First-principles data

Q: What does PBE give for Pd4Ni2Si3 (Amm2)?
A: The DOS within ~0.2 eV of E_F is 0.229 states/eV per atom.

Task: estimate the MACE-MPA-0 (machine-learned potential) result for neutral In on the Ga site (In_Ga) (site 2 of 2) in ordered In0.75Ga0.25N (P3m1) (48-atom simulation cell, with respect to the elemental phases).
Answer: formation energy 0.60 eV